At the HSE06-D3(BJ)//r²SCAN+rVV10 level, tetraisopropoxohafnium adsorbed on β-Si3N4(0001) with 6.0 OH and 6.0 NH per nm² (1.50 nm² cell) (remark: not checked against measurements; the slab has a lower form) shows a molecular ΔE_ads (negative for binding) of -1.66 eV. According to optB88-vdW//r²SCAN+rVV10, (cyclopentadienyl)tris(dimethylamido)hafnium adsorbed on a full inhibitor layer of butyl(dimethylamino)dimethylsilane (bound by SiMe2(nBu)(NMe2) → SiC8H20N* + ½ H2; 2.0 per nm²), less one molecule per cell, on clean W(110) (lateral cell area: 1.48 nm²) (remark: not checked against measurements; it binds more strongly between the inhibitors) has a molecular ΔE_ads (negative for binding) of -1.17 eV. At the ωB97M-V//r²SCAN+rVV10 level, Mo(CO)6 adsorbed on dried amorphous SiO2, with strained, exposed Si and 1.4 free OH per nm² (1.45 nm² cell) (remark: not checked against measurements; one patch of a glass that a learned potential made; the slab has a lower form) shows a molecular ΔE_ads (negative for binding) of -0.71 eV. At the rev-vdW-DF2//r²SCAN+rVV10 level, tricarbonyl(trimethylenemethane)ruthenium adsorbed on a full inhibitor layer of benzenethiol (bound by PhSH → C6H5S* + ½ H2; 5.4 per nm²), less one molecule per cell, on clean Cu(111) (lateral cell area: 1.48 nm²) (remark: not checked against measurements) shows a molecular ΔE_ads (negative for binding) of -0.36 eV.